DFT results

compound & space group & system & functional & result & measured \\
\hline
indium mononitride (InN) & F-43m & Au$_{\mathrm{In}}$ defect, 1 in every 27 substituted & DFT (r2SCAN) & net spin magnetisation per cell 2.001 Bohr magnetons; largest local magnetic moment (spin contribution) 0.476 Bohr magnetons & - \\
elemental gallium (Ga) & Cmcm & (010) slab, 12.0 Å slab & LDA+SOC & calculated band-gap energy 0.0 eV & bulk Ga (Cmce): band gap = 0 eV (a metal, no gap) \\